Simulation summary

scission of surface-bound CHCHCHCC into surface-bound CHCHCH and C2 on the Al termination of θ-CuAl₂(001) was studied in rev-vdW-DF2 (remark: this method missed its lab check), where its activation barrier from the adsorbed reactant equals 0.98 eV.
In on B's site beside an adatom of H in free-standing monolayer h-BN was studied in HSE06, where its most stable charge with Fermi level in mid gap equals 0.00 e, its highest stable charge equals 0.00 e and its lowest stable charge equals -1 e.